Calculated properties

| compound | symmetry | case | theory | result | lab value |
|---|---|---|---|---|---|
| double perovskite TaCrCa₂O₆ | - | (112) surface | r2SCAN meta-GGA | surface formation energy 1.57 J/m2 | - |
| MgIn2O4 | Imma | - | r2SCAN+rVV10 | total magnetic moment per atom 0.00 Bohr magnetons per atom | - |
| hexagonal Rb₂Te₂ | P6̄2m, hexagonal | - | r2SCAN+rVV10 | calculated density 3.79 g/cm3; energy above the convex hull of competing phases 31 meV per atom; crystal binding energy relative to isolated atoms 2.67 eV per atom | - |
| LaB6 | Pm-3m | - | r2SCAN+rVV10 | E_form -0.63 eV per atom | formation enthalpy -400 kJ/mol (cubic hexaboride) |